Computed values

Sc-substituted wurtzite AlN (16.7% of all cation sites) with neighboring c-plane cation layers filled one by one, no applied stress or strain, Al₄₀Sc₈N₄₈ cell, mono-domain by HSE => e33 1.56 C/m², e31 -0.56 C/m², e15 -0.35 C/m², effective piezoelectric stress coefficient e31,f of a clamped film -1.16 C/m²
the aqueous equilibrium HP2O7³⁻ ⇌ P2O7⁴⁻ + H⁺, ligand, in any protonation state: pyrophosphate by ωB97M-V/C-PCM//B3LYP-D4 with no outer waters and a literature proton hydration energy (remark: the same calculation in ωB97M-V/SMD missed its lab check) => pK_a at 25 °C 20.9
Sc + La system (two neutral atoms in free space), lowest electronic state found, unrestricted calculation by scalar-relativistic r2SCAN => ⟨S**2⟩ at r = 0.7 Å 0.00, ⟨S**2⟩ at r = 0.8 Å 0.00, ⟨S**2⟩ at r = 0.9 Å 0.00, ⟨S**2⟩ at r = 1 Å 2.05, ⟨S**2⟩ at r = 1.1 Å 2.01, ⟨S**2⟩ at r = 1.2 Å 6.01
gas-phase dissociation CH3C≡CH⁺ → C2H⁺ + CH3, parent molecule: propyne by ωB97M-V//ωB97X-D3(BJ) (remark: not checked against measurements) => ΔE_diss(0 K) 6.96 eV
equilibrium in water between reactants [Ge(HO₂)(OH)₄]⁻ + H₂O₂ and products [Ge(HO₂)₂(OH)₃]⁻ + H₂O, ligand, in any protonation state: peroxide by LC-ωPBE-D3(BJ)/SMD//B3LYP-D4 with no outer waters (remark: not checked against measurements, and ωB97M-V/SMD's mean absolute error on binding constants is 8.1 log units) => log K at 25 °C -0.2
ScSi(100) slab (space group #63), axes: 4.0 × 9.9 × 3.7 Å by optB88-vdW//rev-vdW-DF2 (remark: not checked against measurements) => E_vac − EF 4.14 eV
AlN(0001) with 0.75 ML NH₂ and 0.25 ML NH₃ on the top-layer Al atoms, band of the antisymmetric deformation of NH3 bonded to Al (mixed with the scissor of NH2 bonded to Al; 7 modes per cell), simulation cell of 1.0 nm² by rev-vdW-DF2 (remark: not checked against measurements; the slab has an unscreened polarization field) => infrared intensity I⊥ (per cell, field perpendicular to the surface plane) 23 km/mol
amorphous InGaZnO4, Zn atom (bonded to 5 O at 1.93 to 2.25 Å), defect-free, quenched sample 3 by HSE06 on r2SCAN geometries (remark: such values missed their lab check; a learned potential made the glass) => ⁶⁷Zn C_Q -32.2 MHz
hydroxylated (0001) surface of α-Al₂O₃ at a bridging OH coverage of 15.3 nm⁻², band of the O-C stretch of CH3 bonded to O (mixed with the bend of OH bonded to two Al and Hf; one mode per cell) at the reacting site after the step O-H* + Hf(MeCp)2Me(OMe) → O-Hf(MeCp)2(OMe)* + CH4, simulation cell of 1.4 nm² by GGA-PBEsol (remark: the product may have lower forms) => average length of the stretching bonds 1.394 angstrom
elementary step CoH(PF₃)₂* + * → Co(PF₃)₂* + H* on Co(0001) by rev-vdW-DF2 (remark: this method puts whole depositions too far uphill; a bond is so stretched that an adsorbate may be little more than its pieces; a ligand is bound by another atom than usual) => ΔE_rxn (species adsorbed separately) -0.36 eV
gas-phase dissociative ionization e⁻ + AgCl(CNMe) → AgCl + CNMe⁺ + 2 e⁻, CNMe: methyl isocyanide by ωB97M-V//ωB97X-D3(BJ) (remark: not checked against measurements) => 0 K thermochemical threshold energy 12.97 eV
reaction TiCl(OH)(g) → TiCl(g) + OH(g) by ωB97M-V//ωB97X-D3(BJ) (remark: not checked against measurements) => ΔE_diss(0 K) 5.23 eV
bare Ru(0001), reaction HfCl4 → HfCl3* + Cl* at a full inhibitor layer of (dimethylamino)trimethylsilane (bound by SiMe3(NMe2) → SiC5H14N* + ½ H2; 1.9 per nm²), less one molecule per cell,, 1.57 nm² cell, gas at 10 Pa by transition-state theory on rev-vdW-DF2//r2SCAN+rVV10 (remark: not checked against measurements; the product can fall back, so it assumes a further step that takes 1 s; with estimated vibrations) => log₁₀ of the net reaction rate per surface site (s⁻¹) at 150 °C, side reactions ignored -2.7, log₁₀ of the net reaction rate per surface site (s⁻¹) at 250 °C, side reactions ignored -2.1, log₁₀ of the net reaction rate per surface site (s⁻¹) at 350 °C, side reactions ignored -1.7
hydroxylated monoclinic HfO₂(001) with a bridging OH coverage of 7.6 per nm², in which 1.9 OH per nm² have been replaced by Br, cell area 1.05 nm² by r2SCAN+rVV10 => mean Bader charge before modification of surface Hf bonded to 1 Br of the added atoms 2.69 e, mean QTAIM (Bader) atomic charge of surface Hf in the modified surface, 1 added Br attached 2.64 e, average initial length of the Hf–O back bonds left unbroken by the modification, for surface Hf atoms that bond to 1 added Br 2.086 angstrom, average length of the unbroken Hf–O back bonds after surface modification, for surface Hf atoms with 1 added Br attached 2.102 angstrom
non-crystalline In–Ga–Zn oxide with [In]:[Ga]:[Zn] = 1:3:2, Ga atom (bonded to 4 O; 3.41 Å from the defect) at interstitial H (charge -1; as H on metal; nearest metals Zn at 1.7 Å, Zn at 1.7 Å, Ga at 2.8 Å, Ga at 3.0 Å and Ga at 3.4 Å) by r²SCAN (remark: such values missed their lab check; a learned potential made the glass; usually not the lowest form at this charge) => C_Q (e²qQ/h) of ⁷¹Ga -16.0 MHz, EFG asymmetry parameter η 0.14
saddle point for WCl₅ + Si(OCH₃)(OSiH₃)₃ → W(OSi(OSiH₃)₃)Cl₄ + CH₃Cl on the gas-phase potential energy surface, doublet path, step 1 of 2; second reactant: a molecular model of a methoxy group; surface modeled: silica by ωB97X-D3(BJ) => r(W–Cl) of the scissile bond 2.30 angstrom, W-Cl MBO (bond broken on reaction) 1.09, r(C–O) of the scissile bond 2.26 angstrom, C-O MBO (bond broken on reaction) 0.16, W–O distance (bond formed in the reaction) 1.86 angstrom, Mayer bond index of the W-O bond that the reaction creates 1.06
near-interface Ga vacancy in an a-HfO₂/a-InGa₃Zn₂O₈ stack, 3.0 Å deep in a-InGa₃Zn₂O₈, measured from interface 1 by TASK (remark: one site in one model; a metastable level in HSE06; the glass itself may hold the carrier; the defect moves or rebonds away from this site; includes a wider rearrangement of the stack; the same calculation in HSE06 missed its lab check) => (+2/+1) charge transition level above the VBM of amorphous InGa₃Zn₂O₈ 0.32 eV
an isolated pair of neutral Nb and Sn atoms, lowest electronic state found by scalar-relativistic r2SCAN => highest occupied orbital eigenvalue εH at 0.8 Å -3.91 eV, highest occupied orbital eigenvalue εH at 0.9 Å -4.04 eV, highest occupied orbital eigenvalue εH at 1 Å -4.04 eV, highest occupied orbital eigenvalue εH at 1.1 Å -4.50 eV, highest occupied orbital eigenvalue εH at 1.2 Å -4.16 eV, highest occupied orbital eigenvalue εH at 1.3 Å -4.38 eV
beta-Ga2O3 (space group C2/m), Ni on Ga's site, on the Ga site with 6 O neighbours at a mean 2.00 Å, net spin 0 μB at charge +1 and 1 μB at charge 0 by DD-r2SCAN (remark: a lower electronic state was found; such values missed their lab check) => vertical photoluminescence energy for electron capture at charge +1 3.11 eV, vertical defect-to-conduction-band transition energy, initial charge 0 5.33 eV
InP (F-43m) with Se on 3.7% of the P sites (7.3×10²⁰ cm⁻³), periodic array of neutral dopants, at the undoped r2SCAN+rVV10 lattice, no spin-orbit coupling by HSE06 on r2SCAN geometries (remark: not checked against measurements) => doping-induced valence band edge shift (aligned at the host cores) -0.064 eV, spectral weight PKm(k) of the valence band edge state 98 %, Se character at the top of the valence band 1.5 %, CBM energy of the doped crystal relative to the pristine CBM, after alignment at the host cores -0.136 eV, remaining spectral weight at the bottom of the conduction band 97 %, Se character of the CBM 2.4 %
t-ZrO₂, Re atom occupying a Zr lattice site (ReZr) by DD-RSH-CAM (remark: spin-orbit coupling matters here, and is left out; less sure for a partly filled d or f shell) => (0/1-) defect level above the top of the valence band 4.97 eV, (0/1-) defect level below the bottom of the conduction band 1.69 eV
bare Cu(111), reaction [C2H5O]* + Hf(NMe2)4 → NMe2* + [C2H5O]Hf(NMe2)3 (Hf(NMe2)4 = tetrakis(dimethylamido)hafnium) at a full inhibitor layer of ethanol (bound by EtOH → C2H5O* + ½ H2; 4.7 per nm²), 1.48 nm² cell, gas at 10 Pa by transition-state theory on optB88-vdW//r2SCAN+rVV10 (remark: not checked against measurements; from a constrained structure, not a true saddle; the separated products may be too high; with estimated vibrations) => log₁₀ of the net reaction rate per surface site (s⁻¹) at 150 °C, side reactions ignored -3.5, log₁₀ of the net reaction rate per surface site (s⁻¹) at 250 °C, side reactions ignored -3.8, log₁₀ of the net reaction rate per surface site (s⁻¹) at 350 °C, side reactions ignored -4.1
CH3N(CH2)CHCHNCH3 adsorbed on Co/Si-terminated CoSi(100) by rev-vdW-DF2 => net atoms-in-molecules (AIM) charge of the adsorbate -0.61 e, change in work function due to adsorption of one adsorbate per 1.17 nm² -1.29 eV, highest harmonic wavenumber of the adsorbate 3084 1/cm
thermal ALD of Mo on Mo(110) using Mo(acac)3 and N₂H₄, doses: 10 Pa for 2 s then 100 Pa for 10 s, with 5 s purges, acac: acetylacetonate by a mean-field microkinetic model on rev-vdW-DF2 (worse than guessing on published processes) (remark: this model missed its lab check; the precursor already loosens a ligand as it lands; the model has no sink for the precursor's carbon, so any that stays limits growth; saturation is unsure, as dense layers rebuild the surface; no growth of Mo, with solid MoC favoured; that may be false, as this functional puts deposition too far uphill; not yet steady) => net growth per cycle of molybdenum at a deposition temperature of 400 °C 0.0071 atoms/nm²